Computed values

rVV10 predicts that a two-dimensional (2D) nanosheet of Sn2Te3 (R-3m, no. 166) (3 layers) (remark: doubtful) has a mean density of states in a window of roughly ±0.2 eV centred on EF of 0.608 states/eV per atom.
rSCAN gives Y2Ga2Se (11-20) (R-3m, no. 166) (4.1 Å film) a mean density of states in a window of roughly ±0.2 eV centred on EF of 0.565 states/eV per atom.
optB88-vdW predicts that a two-dimensional (2D) nanosheet of HfTaSe2Te2 (P2/m, no. 10) (3 layers) has a mean density of states in a window of roughly ±0.2 eV centred on EF of 0.458 states/eV per atom.
PBEsol predicts that a (100) thin film of Ba3Al2Sn2 (about 11 Å thick, with In for the outermost Al) has a mean density of states in a window of roughly ±0.2 eV centred on EF of 1.068 states/eV per atom.